Crystal  Space group  Method  Remark  Heat of formation [eV per atom]
MgScPdCu  F-43m  MACE-MPA-0 (machine-learned potential)  -  -0.52
LiAgTa₂O₆  R3  rSCAN  -  -2.60
ordered ZnS₀.₂Se₀.₈  I-4  SCAN+rVV10  doubtful: it includes the strain energy of another functional's geometry  -0.80
Mg₂HgZn₃Te₆  P3m1  DFT-HSE06  -  -0.69